Simulation summary

We ran PBEsol ΔSCF on r²SCAN+rVV10 geometries on a C atom (in C2H6Al; bonded to 3 H and Al; one of 2 alike) of reacted AlMe3 (split into C2H7AlO (with OH from the slab, on O) and CH3 (on Si)) on Si(100)(2×1) with 0.5 ML OH and 0.5 ML H paired on each dimer, with OH confined to one side of the row (surface coverage 0.85 nm⁻²) (remark: its lab check passed, but had no case like this; other products may be lower) and found that its E$_{B}$(C 1s) (adsorbate-free surface E$_{vac}$ = 0, calibrated to one experimental line) is 288.08 eV.
When a substitutional gallium impurity on a host site 4.6 Å below the stepped (211) face of iridium is calculated with RPBE on rescaled rev-vdW-DF2 geometries (remark: the same calculation in rev-vdW-DF2 missed its lab check on pure metals), the formation energy of substitutional Ga at the Ir site relative to GaH$_{3}$(g) − 3/2 H$_{2}$(g) and Ir(s) is -1.33 eV.
We ran ωB97M-V/C-PCM//B3LYP-D4 on F⁻-mediated hydrolysis of the Si–Ge linkage in the SiGe model compound Si(GeH$_{3}$)(OH)$_{2}$-GeH$_{3}$ under aqueous conditions (with 3 extra water molecules treated explicitly, 1 mol L⁻¹ etchant, direct pathway involving no adduct) (remark: this method missed its lab check; the change with temperature is unreliable; ωB97M-V's barriers for Ge and SiGe are far above those from measured etch rates) and found that its log10 of the per-bond transition state theory rate in s⁻¹ at 80 °C in 1 M etchant is 3.7.
When an O vacancy in amorphous In-Ga-Zn oxide (In:Ga:Zn = 10:1:1) (177-atom sample no. 2, Fermi level at the conduction band minimum, against ½O2) is calculated with HISS (remark: a learned potential made the glass; not checked against measurements; the highest saddle's energy is only estimated), the ΔE$_{f}$(min) + ΔE$_{m}$(long-range) for charge state +2 is 3.39 eV.
When an isolated system of one neutral neon atom and one neutral indium atom (lowest state found, referenced to the free atoms) is calculated with scalar-relativistic Hartree-Fock (remark: not checked against measurements), the energy relative to the separated atoms at R = 3 Å is 0.092 eV.
When a freestanding (101)-oriented HfO$_{2}$ thin film 8 cation layers thick, cut from the ferroelectric orthorhombic Pca2_1 phase (P ∥ c, OH⁻(ads) on the P+ face and H⁺(ads) on the P− face, 2 of each per 36 Å² cell) is calculated with LDA on r²SCAN+rVV10 geometries (remark: not checked against measurements; includes the effect of the field from its faces' net charge), the surface excess energy per unit area relative to the parent crystal and gaseous H$_{2}$O at 0 K, averaged over both sides is 1.069 J/m2, the formation energy relative to monoclinic P21/c bulk and gas-phase H$_{2}$O at 0 K is 352.2 meV per cation and the formation energy per pair of surface charges from the clean film and H$_{2}$O (negative when energetically favoured) is -2.583 eV.
We ran harmonic transition-state theory on rev-vdW-DF2 on N,N'-dimethylacetamidinate transfer from adsorbed Al(N(CH$_{3}$)$_{2}$)(Me-amd) to the Al/Rh-terminated RhAl(110) surface leaving adsorbed Al(N(CH$_{3}$)$_{2}$) (Me-amd: N,N'-dimethylacetamidinate) (remark: this method missed its lab check on barriers) and found that its log10 of the forward rate constant in s⁻¹ at 200 °C is 0.5, its log10 of the forward rate constant in s⁻¹ at 300 °C is 2.6, its log10 of the forward rate constant in s⁻¹ at 400 °C is 4.0 and its log10 of the backward rate constant in site⁻¹ s⁻¹ at 300 °C and unit coverages is 7.4.
When m-HfO$_{2}$ (space group P21/c) with substitutional Al at 12.5% of cation sites and F at 6.25% of anion sites (zero external stress, random alloy modelled by one Hf$_{28}$Al$_{4}$O$_{60}$F$_{4}$ SQS) is calculated with hybrid DFT (HSE06) (remark: not checked against measurements), the mean high-frequency relative permittivity is 4.04.